Computed values

Br4 Ga1 Mo1 O1 [C2] by rVV10 → mean distance from the Br site to its first shell of neighbours 2.559 Å
Br1 C3 N1 [P2₁/m] by HSE06+D3 → mean distance from the Br site to its first shell of neighbours 1.764 Å
Br2 H1 K1 [C2/c] by r²SCAN → mean distance from the Br site to its first shell of neighbours 1.704 Å
CsVBr₆ (cesium vanadium bromide) [C2/m] by GGA-PBEsol → mean distance from the Br site to its first shell of neighbours 2.424 Å
Cs₂CuAuBr₆ (cesium copper gold bromide) [I4/mmm], keeping the Cs₂CuAuI₆ lattice by HSE (remark: doubtful: two programs disagree under PBEsol) → mean distance from the Br site to its first shell of neighbours 2.390 Å